Formula, Symmetry, Case, Functional, Electron affinity [eV]
diamond-cubic Ge, Fd-3m, "(001) surface, 9.9 Å film, hydrogen-capped", PBE+D3(BJ), 3.62
β-HfNCl, -, "free-standing 2D crystal, 1 layer thick", PBE+D3(BJ), 4.29
ordered Ga₀.₄Al₀.₆As, -, "(100) slab, roughly 8 Å in thickness, corresponding to a {110} face of the cubic parent", PBEsol, 4.13
yttrium aluminum nitride YAl₂N₃, #36, "(110) face, film 15.0 angstroms in thickness", rev-vdW-DF2, 2.11